First-principles data

PBEsol run on SrZnOTe (P63mc), +1.5% biaxial strain in the (10-10) plane, other dimensions held finished: static dielectric constant κ = 12.3
r2SCAN run on ordered Cd0.4Zn0.6S0.4Se0.6 (Imm2, #44), -0.75% [010] uniaxial strain finished: static dielectric constant κ = 9.6
PBEsol run on ordered Al1.5Ga0.5Se3 (Cm, #8) finished: static dielectric constant κ = 8.0
r2SCAN run on ordered Cs0.5K0.5NbO3 (R3m, #160) finished: static dielectric constant κ = 16.5
PBEsol run on β-CCuNS (P63mc, #186), applied [0001]–[1-100] shear of +3.6% finished: static dielectric constant κ = 5.7
r2SCAN run on CdSe6Zn5 (P3m1, #156) finished: static dielectric constant κ = 9.5
PBEsol run on AgCCsSi (Ama2, #40) (remark: doubtful) finished: static dielectric constant κ = 9.3
PBEsol run on HfO8Si2Sn (C2/m, #12) finished: static dielectric constant κ = 16.1
PBEsol run on ZnCN2 (I-4m2) finished: static dielectric constant κ = 6.7
r2SCAN+D3(BJ)-ATM run on ordered In0.25Al0.75P0.25As0.75 (Pmm2, #25), -1% [010] uniaxial strain finished: static dielectric constant κ = 10.9
r2SCAN run on GeO5Y2 (Cmc21, #36), +2% biaxial (001) strain at constant perpendicular cell length finished: static dielectric constant κ = 14.4
r2SCAN+D3(BJ) run on antifluorite Li2O, applied [001]–[110] shear of +2.25% finished: static dielectric constant κ = 6.6; vs measured: unstrained Li2O (Fm-3m): static permittivity 8.1 (single crystal, 298 K)
PBEsol run on Ba5SrSe2Te4 (C2/m) finished: static dielectric constant κ = 14.6
r2SCAN run on Hf2O8PbZr (I-4, #82) finished: static dielectric constant κ = 95.5
PBEsol run on BiCsHSc (P3m1, #156) finished: static dielectric constant κ = 10.4
r2SCAN run on S3SeTe2Zn6 (C2, #5) finished: static dielectric constant κ = 9.7